Computed values

hR24-WB3 | r2SCAN+rVV10 | computed band gap 0.00 eV
alpha-La2S3 | r2SCAN+rVV10 (remark: without LO-TO splitting) | highest zone-center phonon 312 cm⁻¹
Y5Si4 [Cmce, no. 64] | DFT-r2SCAN | density 4.32 g/cm³ | energy above competing phases 16 meV/atom | cohesive energy 5.20 eV/atom | states at Fermi level 0.43 per eV per atom; vs measured: Y5Si4 (phase not stated): density 4.51 g/cm³ (X-ray)
GaCsS2-mC16 [C2/c, no. 15] | DFT-r2SCAN | magnetic moment 0.00 μB per atom